- La3Al3N2O6 in Cm, -1.5% uniaxial strain along [010]: DFT-PBEsol longest La–neighbour distance in the first coordination sphere 2.678 angstrom, mean strain normal to the load axis 0.429 %
- NdLaCo10 in Pmmm, -1.5% isotropic strain within the (100) plane: DFT-PBE longest La–neighbour distance in the first coordination sphere 3.194 angstrom, strain perpendicular to the (100) plane 1.497 %
- perovskite lanthanum lutetium oxide: DFT-PBEsol longest La–neighbour distance in the first coordination sphere 3.029 angstrom
- LAO in Imma, -3% isotropic strain within the (001) plane: DFT-PBEsol longest La–neighbour distance in the first coordination sphere 3.000 angstrom, strain perpendicular to the (001) plane 1.841 %
- LaNiGa2 in Cmmm: DFT-PBEsol longest La–neighbour distance in the first coordination sphere 3.350 angstrom
- LaSO in Cmce, uniaxial strain ∥ [100]: +0.75%: DFT-PBEsol longest La–neighbour distance in the first coordination sphere 2.402 angstrom, mean strain normal to the load axis -0.189 %
- LaAlTa2S8 in Cm, -1% isotropic strain within the (001) plane: DFT-PBE longest La–neighbour distance in the first coordination sphere 3.054 angstrom, strain perpendicular to the (001) plane 0.910 %
- LaMnCo in Imma, +3% isotropic strain within the (001) plane: DFT-PBE longest La–neighbour distance in the first coordination sphere 3.398 angstrom, strain perpendicular to the (001) plane -3.353 %
- La-123 (La-123), uniaxial strain ∥ [001]: +3%: DFT-PBEsol longest La–neighbour distance in the first coordination sphere 2.502 angstrom
- LaScBr4Cl2 in Pm, uniaxial strain ∥ [001]: -1.5%: DFT (r2SCAN) (remark: doubtful: the cell may not be fully relaxed) longest La–neighbour distance in the first coordination sphere 3.470 angstrom, mean strain normal to the load axis -0.718 %
- lanthanum manganite in Pnma, -1.6% isotropic strain within the (001) plane: DFT (r2SCAN) longest La–neighbour distance in the first coordination sphere 2.853 angstrom, strain perpendicular to the (001) plane 1.477 %
- La2AlLuO6 in Pm, +1.6% isotropic strain within the (001) plane: DFT-PBE longest La–neighbour distance in the first coordination sphere 2.561 angstrom, strain perpendicular to the (001) plane -4.215 %
- LaCN2Cl in P2_1/m, +4.5% isotropic strain within the (001) plane: DFT-PBEsol longest La–neighbour distance in the first coordination sphere 2.729 angstrom, strain perpendicular to the (001) plane -3.376 %
- La2Ru6InSi3 in Pmm2, uniaxial strain ∥ [001]: +1.5%: DFT-PBEsol (remark: doubtful) longest La–neighbour distance in the first coordination sphere 3.891 angstrom
- La2V2O9 in C2/m, at a pressure of 5 GPa: DFT-PBEsol longest La–neighbour distance in the first coordination sphere 2.605 angstrom, ΔV/V0 -3.424 %
- LaTa3O9 in C2/m, uniaxial strain ∥ [001]: -1.6%: DFT-PBEsol longest La–neighbour distance in the first coordination sphere 2.784 angstrom, mean strain normal to the load axis 0.598 %